DFT results

| compound | space group | functional | formation energy [eV/atom] |
|---|---|---|---|
| BeS4Se2Zn5 | P3m1, trigonal | MACE-MPA-0+D3(BJ) (machine-learned potential) | -0.82 |